Computed values

When a C atom (bonded to H and 2 C; one of 4 alike) of intact adsorbed ScCp3 on α-cristobalite SiO2(101) with 4.9 Q³ silanols/nm² (surface coverage 0.61 nm⁻²) is calculated with PBEsol ΔSCF on r2SCAN+rVV10 geometries (remark: its lab check passed, but had no case like this; partly dissociated, with a bond stretched by over 18%), the C 1s XPS peak position on a binding-energy scale zeroed at the adsorbate-free surface's vacuum level and calibrated with one measured line is 288.60 eV.
We ran scalar-relativistic PBE0 on an isolated pair of neutral Sr and W atoms (lowest electronic state found, spin-unrestricted) (remark: unlike r2SCAN's) and found that its net number of unpaired electrons at 1.5 Å is 2, its net number of unpaired electrons at 1.6 Å is 2 and its net number of unpaired electrons at 1.8 Å is 2.